First-principles data

compound	space group	method	bulk elastic modulus [GPa]
CaLiP	Pnma	r²SCAN	51